Calculated properties

When Zn impurity in trigonal V<sub>2</sub>N (#162) (rich limits set by the pure elements or spontaneous vacancies, ignoring other compounds) is calculated with PBEsol on r²SCAN geometries (remark: the same calculation in r2SCAN missed its lab check; this route is in doubt), the equilibrium activation energy of diffusion by V vacancies, from its most stable site (V-rich) is 5.57 eV and the equilibrium activation energy of diffusion by V vacancies, from its most stable site (N-rich) is 3.89 eV.